DFT results

sapphire (Al2O3), Sb on the Al site (SbAl), charge -1, spin 1/2, about C3 symmetry, nucleus: O with 4 Al at 1.88 to 2.00 Å, 2.93 Å from the atom with the most spin, mean of 3 alike | hybrid DFT (HSE06) | a_iso(¹⁷O): -42.0 MHz | b(¹⁷O) in A∥ = a + 2b: -4.92 MHz | oxygen-17 quadrupole coupling constant (QCC): 2.32 MHz | η_EFG: 0.38 | atomic spin population (Voronoi partitioning): 0.051 electrons | PAW-sphere s spin population of the atom: 0.004 electrons